First-principles data

According to r²SCAN, argutite (GeO₂) (ε_biax = -2.25% in the (110) plane) has a calculated band gap of 3.11 eV. Experiment gives unstrained GeO2 (rutile, P42/mnm) a band gap of 4.68 eV.
According to WC, Mn2PtSn (F-43m) (remark: not the ground state) has a calculated band gap of 0.00 eV.
According to revTPSS, CaAuSb (P6₃mc) (uniaxially strained by -1.2% along [11̄00]) has a calculated band gap of 0.00 eV.
At the HISS level, Ti₂VSi₃ (Amm2) (8 GPa) shows a calculated band gap of 0.00 eV.
At the WC+SOC level, Mg₂PtAg (Fm3̄m) shows a calculated band gap of 0.00 eV.
According to GGA-PBEsol, Rb3LaF6 (C2/m) has a calculated band gap of 5.86 eV.
At the r²SCAN+D3(BJ) level, Mg₂GeZnO₄ (Pmm2) (at the lattice parameters of Mg₂SnZnO₄) shows a calculated band gap of 1.72 eV.
According to HSE, HfPd2 (Fddd) has a calculated band gap of 0.00 eV.
At the DD-PBE0 level, MgHgTe2 (Pmn21) (at 3 GPa) shows a calculated band gap of 1.50 eV.
At the WC level, PtNiCuAl₃ (P4mm) shows a calculated band gap of 0.00 eV.
At the HISS level, MgNi₂Zn₃ (P6/mmm) shows a calculated band gap of 0.00 eV.
At the DFT-LDA level, PbCd₂SeTe₂ (P3m1) (at the lattice parameters of PbGe₂SeTe₂) shows a calculated band gap of 0.00 eV.